{"formula": "Sb1 Sc4 Se1 Te2", "sg": "P2/m", "xc": "r²SCAN", "nearest-neighbour Sc–Se distance [Å]": 2.73, "nearest-neighbour Sc–Sb distance [Å]": 2.85, "nearest-neighbour Sc–Te distance [Å]": 2.95}